{"compound": "Te2V3", "space_group": "#139", "method": "r²SCAN+D3(BJ)", "cell parameter a [Å]": 3.270, "unit-cell parameter c [Å]": 17.68}
{"compound": "AgCuSi2Sr", "space_group": "#119", "system": "Pt incorporated on the Ag sublattice, 1 out of 5", "method": "r2SCAN", "cell parameter a [Å]": 4.286, "unit-cell parameter c [Å]": 10.12, "average bond length at the dopant site (4 nearest neighbors) [Å]": 2.413, "relative change in volume per atom [%]": -0.930}
{"compound": "URuGa", "space_group": "P31m", "method": "PBEsol", "cell parameter a [Å]": 6.685, "unit-cell parameter c [Å]": 4.063}
{"compound": "Ca3O8V2", "space_group": "#12", "method": "r2SCAN", "cell parameter a [Å]": 9.799, "cell length b [Å]": 5.506, "unit-cell parameter c [Å]": 6.881, "ρ [g/cm^3]": 3.442, "mean distance to the closest neighbouring atom [Å]": 1.845, "angle β between the conventional lattice vectors a and c [degrees]": 114.5, "experimental value": "Ca3O8V2 (R3c): density = 3.177 g/cm³ (X-ray density)"}